Simulation summary

We ran HSE06 on r²SCAN geometries on a Ga atom (bonded to 4 O at 1.82 to 1.88 Å) (the higher in coupling of 2 such) in amorphous mixed oxide of indium, gallium and zinc in the atomic proportions 2:3:1 (defect-free, melt-quenched sample 8) (remark: such values missed their lab check; a learned potential made the glass) and found that its quadrupole interaction constant C_Q of the ⁷¹Ga nucleus is 15.3 MHz.
We ran ωB97M-V//ωB97X-D3(BJ) on the gas-phase protolysis MoCl2F3 + HF → MoClF4 + HCl (remark: this method missed its lab check on transition metals' reaction enthalpies) and found that its heat of reaction ΔH at 298 K is -11.7 kJ mol⁻¹, its ΔG_rxn (100 °C, 1 bar) is -10.9 kJ mol⁻¹, its ΔG_rxn (200 °C, 1 bar) is -10.7 kJ mol⁻¹, its ΔG_rxn (300 °C, 1 bar) is -10.5 kJ mol⁻¹ and its ΔG_rxn (400 °C, 1 bar) is -10.3 kJ mol⁻¹.
When ClO⁻-driven aqueous oxidation of Si-H in the Si(OSiH3)2(SiH3)-H model cluster of native silicon oxide (1 M etchant, +3 explicit H2O, multi-step oxidation) is calculated with LC-ωPBE-D3(BJ)/SMD//B3LYP-D4 (remark: this method missed its lab check; no saddle was found, so a constrained structure stands in for it; in ωB97M-V/SMD it lies below a neighboring minimum, so is no barrier from that side), the relative Gibbs energy of TS1 (Si-O formation, 25 °C, separated reactants taken as zero) is 36.0 kJ mol⁻¹.
When Al in place of Zr paired with a vacancy of O at the 180° domain wall on (010) in polar orthorhombic (Pca21) ZrO2 (with the tetragonal pattern reversed and the polar layers in register, which is locally Pbca, charge +1, defect at (0, 0, 0) and (-0.25, -0.25, -0.25) of the non-polar parent's cell, 3-fold O site, one defect per 54 Å² of wall) is calculated with r²SCAN on r²SCAN+rVV10 geometries (remark: not checked against measurements; the defect partly reverses its neighbours; the defect changes its form as the wall passes; uncorrected for its images' field, which can attract the wall), the absolute value of the defect energy difference between the two domains is 0.383 eV.
We ran rev-vdW-DF2 on COOH adsorbed on the Mo(110) surface with 2.3 preadsorbed EtCp ligands per nm² (slab area 1.75 × 10⁻¹⁴ cm² per cell) and found that its nearest surface Mo distance from adsorbate O is 2.16 angstrom, its nearest surface Mo distance from adsorbate C is 2.10 angstrom, its d_max(O-C) within the adsorbate is 1.37 angstrom and its intra-adsorbate O–H bond length is 0.98 angstrom.
When Mo on Si's site in 3C-SiC (F-43m) (net spin 1 μB at charge +1 and 2 μB at charge 0) is calculated with HSE06 (remark: such values missed their lab check), the energy released on relaxing charge state +1 from the equilibrium geometry of charge state 0 to its own is 0.33 eV, the Huang–Rhys factor on the q = +1 potential energy surface, starting from the q = 0 structure is 3.8, the effective phonon energy at charge +1, +1/0 configuration coordinate is 78 meV, the energy released on relaxing charge state 0 from the equilibrium geometry of charge state +1 to its own is 0.33 eV, the Huang–Rhys factor on the q = 0 potential energy surface, starting from the q = +1 structure is 3.8 and the effective phonon energy at charge 0, +1/0 configuration coordinate is 77 meV.
When an O atom (bonded to 1 In and 2 Ga; 3.45 Å from the defect) at an O vacancy holding one H (charge +1; as H on metal; the missing O was bonded to 1 In and 2 Ga; nearest metals Ga at 1.7 Å, In at 2.1 Å, Ga at 2.3 Å, Ga at 3.2 Å and Ga at 3.4 Å) in In-Ga-O in the amorphous phase (In:Ga at. ratio 1:5) is calculated with r2SCAN (remark: such values missed their lab check; a learned potential made the glass), the ¹⁷O NMR quadrupolar coupling parameter C_Q is 5.81 MHz and the electric field gradient asymmetry parameter is 0.38.
When an Ag_Cd-H_i pair in sphalerite-type cadmium telluride (charge state 0) is calculated with r2SCAN, the Bader atomic charge at a single Te site (distance to defect centre: 2.7 Å) is -0.14 e, the avg. Bader charge (3 Te sites, 3.0 Å from defect center) is -0.53 e, the avg. Bader charge (3 Cd sites, 4.4 Å from defect center) is 0.59 e, the avg. Bader charge (4 Cd sites, 4.7 Å from defect center) is 0.59 e and the avg. Bader charge (3 Cd sites, 5.0 Å from defect center) is 0.59 e.
We ran RPBE on a single adsorbed titanium atom on (111)-oriented platinum strained 3% in biaxial tension (remark: not checked against measurements) and found that its lowest hopping diffusion barrier is 0.354 eV and its Ea for exchange with a surface atom is 0.432 eV.
We ran optB88-vdW//rev-vdW-DF2 on RuH2(PF3)4 adsorbed on the Al-terminated (100) face of RuAl after preadsorption of 4.3 C2H5 species per nm² (slab area 1.61 × 10⁻¹⁴ cm² per cell) (remark: the same calculation in rev-vdW-DF2 missed its lab check on clean surfaces; an adsorbed state may be short-lived; only a state on top of the layer, and a chemisorbed one may have been missed) and found that its adsorption energy E_ads (negative = bound) is -0.75 eV.
We ran r²SCAN on HSE06 geometries on N on O's site next to N on O's site in ZrSiO4 (I41/amd) (charge +1, spin 1/2, about C1 symmetry, nucleus: Zr with 7 O at 2.10 to 2.29 Å and 1 N at 2.43 Å, 3.3 Å from the atom with the most spin) (remark: a lower, rearranged state exists; the isotropic part lacks core polarization; in a test radical the isotropic part was over 25% off the all-electron value) and found that its ⁹¹Zr anisotropic hyperfine coupling constant b (A∥ = a + 2b) is -5.62 MHz.
When the reaction O-H* + SiH(NMe2)3 → O-SiH(NMe2)2* + HNMe2 (first ligand exchange) on chlorinated α-Al2O3(0001) with surface densities of 5.1 nm⁻² terminal Cl and 5.1 nm⁻² bridging OH (slab model with a 1.37 nm² lateral cell) is calculated with r²SCAN+rVV10 (remark: not checked against measurements), the reactant adsorption energy (negative if bound) is -0.47 eV, the net reaction energy including product desorption, from separated reactants to separated products is 0.99 eV, the reaction energy at the most stable site found, from separated reactants to separated products is -0.09 eV, the ΔE_rxn from the separated reactants to the adsorbed products, prior to desorption is 0.54 eV and the desorption energy of the gas-phase product is 0.45 eV.
We ran transition-state theory with Eckart tunneling on ωB97M-V//ωB97X-D3(BJ) on the gas-phase abstraction Pt(CH3)2(CO)2 + CH3 → Pt(CH2)(CH3)(CO)2 + CH4 (remark: not checked against measurements) and found that its high-pressure-limit log₁₀(reaction efficiency per collision) at 100 °C is -9.8, its high-pressure-limit log₁₀(reaction efficiency per collision) at 200 °C is -8.8, its high-pressure-limit log₁₀(reaction efficiency per collision) at 300 °C is -8.0 and its high-pressure-limit log₁₀(reaction efficiency per collision) at 400 °C is -7.4.
When Cl on Te's site next to interstitial H in ZnTe (F-43m) (in its lowest form at each charge) is calculated with HSE06 (remark: not checked against measurements), the change in defect formation energy at -1.5% volumetric strain under hydrostatic deformation, charge state 0 is -13 meV, the change in defect formation energy at +1.5% volumetric strain under hydrostatic deformation, charge state 0 is 8 meV, the formation energy relative to the unstrained crystal at -2% biaxial strain in the (001) plane, most stable orientation, defect charge 0 is -201 meV, the formation energy relative to the unstrained crystal at +2% biaxial strain in the (001) plane, most stable orientation, defect charge 0 is -72 meV, the formation enthalpy change of the defect in charge state 0 with uniaxial loading along [110] to -1% strain, preferred orientation is -71 meV and the formation enthalpy change of the defect in charge state 0 with uniaxial loading along [110] to +1% strain, preferred orientation is -21 meV.
When the WCl5⁻ + NH2⁺ ion-pair channel of gas-phase WCl5(NH2) under electron impact is calculated with CCSD(T)//ωB97X-D3(BJ) (remark: not checked against measurements; a large triples correction), the thermodynamic threshold (T = 0 K) is 10.02 eV.
When the reaction HCOOH* → CHOH* + O* on Ir(111) precovered with 2.9 PF3 per nm² (1.03 nm² cell) is calculated with harmonic transition-state theory on r²SCAN+rVV10//rev-vdW-DF2 (remark: the same calculation in rev-vdW-DF2 missed its lab check on clean surfaces' barriers; any barrier to entering the layer is left out), the log10 of the unblocked reaction probability per gas-surface encounter at 300 °C (no blocking by the layer) is -5.1.